First-principles data

formula	case	method	remark	isotropic ²⁹Si hyperfine coupling a [MHz]	axial ²⁹Si hyperfine coupling b (A∥ = a + 2b) [MHz]
Si-I	(Zn(Si) + Feᵢ) complex, charge -1, spin 3/2, about C3v symmetry, nucleus: Si with 4 Si at 2.34 to 2.36 Å, 4.8 Å from the atom with the most spin, mean of 3 alike	DD-PBE0 on HSE06 geometries	the isotropic part lacks core polarization	1.34	-0.70